First-principles data

According to LDA, ordered Sn<sub>0.25</sub>Si<sub>0.25</sub>Ge<sub>0.5</sub> (P3m1) has a unit-cell parameter a of 4.079 Å, a c-axis length of 6.734 Å, a D<sub>calc</sub> of 4.999 g/cm^3, an avg. NN distance r<sub>NN</sub> of 2.454 Å and a smallest separation between two non-hydrogen atoms of 2.402 Å.

According to PBEsol, a (0 1 0)-oriented surface of ordered Ta<sub>0.5</sub>Nb<sub>0.5</sub>B (Amm2) (thickness t = 9.8 Å) has a near-Fermi-level density of states (DOS, window half-width ≈ 0.2 eV) of 0.506 states/eV per atom.

According to WC, a neutral Ga vacancy (site 3 of 3) in In3Ga5As8 (Amm2) (32-atom cell, from the pure elements) (remark: doubtful: it includes the strain energy of another functional's geometry) has a formation energy of 2.75 eV.

At the PBE level, a neutral vacancy in diamond cubic elemental tin (supercell size: 32 atoms) shows a near-Fermi-level density of states (DOS, window half-width ≈ 0.4 eV) of 0.352 states/eV per atom.

According to PBE, a (1 1 1)-oriented surface of L12 MnPt<sub>3</sub> (Pm-3m) (thickness t = 4.5 Å) (remark: doubtful) has a near-Fermi-level density of states (DOS, window half-width ≈ 0.2 eV) of 1.089 states/eV per atom.

According to revPBE, a (0 1 0)-oriented surface of ordered Sb<sub>2</sub>Se<sub>1.5</sub>Te<sub>1.5</sub> (C2/m) (thickness t = 4.2 Å) (remark: doubtful: it includes the strain energy of another functional's geometry) has a specific surface energy of 0.02 J/m².

At the PBE+D3(BJ) level, the (11-20) surface of BaMgC2O6 (R-3m) (5.1 Å film) (remark: doubtful: it includes the strain energy of another functional's geometry) shows a specific surface energy of 0.90 J/m².

At the PBE level, ordered In<sub>0.75</sub>Ga<sub>0.25</sub>N (P-43m) (remark: doubtful) shows a θ<sub>D</sub>^el of 401.7 K.